Calculated properties

Q: What does GFN1-xTB (tight binding) give for Al2Ga5InN8 (Cm)?
A: The mean atomic volume is 13.3 Å³/atom.

Q: What does PET-MAD-S 1.6 (machine-learned potential) give for W2Mo (P-3m1) (+0.75% biaxial strain in the (0001) plane)?
A: The mean atomic volume is 16.0 Å³/atom.